Computed values

When a (111) slab of Au (slab thickness = 12.0 Å) is calculated with EAM (force field), the E_surf is 0.79 J m-2. Measurements on Au (Fm-3m) find a mean surface energy of 1.41 J/m² (near melting point).